DFT results

Crystal; Theory; Interface energy [J/m2]
CoSi₂ on an AlP(001) substrate; r2SCAN; 1.32
ScB₁₂ on a 3C-SiC(001) substrate; r2SCAN; 2.16
Au on a SiGe(001) substrate; r2SCAN; 0.44
Be4B on AlN(10-10); r2SCAN; 2.29
ScRe₂ on a Si(001) substrate; r2SCAN; 0.16
ScIn₃ on a Cd₂SeTe(001) substrate; r2SCAN; -0.20
HfGe₂ on an InAlP₂(001) substrate; r2SCAN; -0.28
Y₅Si₃ on a Si(111) substrate; r2SCAN; 0.47